First-principles data

According to RPBE//rev-vdW-DF2, SiH2Cl2 adsorbed on Ru/Si-terminated CsCl-type RuSi(110) precovered with 16.5 Ru per nm² (0.97 nm² cell) (remark: the same calculation in rev-vdW-DF2 missed its lab check on clean surfaces; the program warned about an electronic state; an adsorbed state may be short-lived; it may split as it lands) has a surface binding energy of the adsorbate, E_b (negative if bound) of 0.27 eV.